Simulation summary

HSE06 run on ZrMoN (P4/nmm), (100) surface, 8.0 Å film (remark: doubtful: it includes the strain energy of another functional's geometry) finished: γ_surf = 3.15 J m-2
PBEsol run on LaMnSi (P4/nmm), (100) slab, d_slab = 6.0 Å finished: mean nearest-neighbour (NN) spacing = 2.506 Å, distance between the top and bottom atomic planes of the slab = 4.474 Å, smallest interatomic separation = 2.324 Å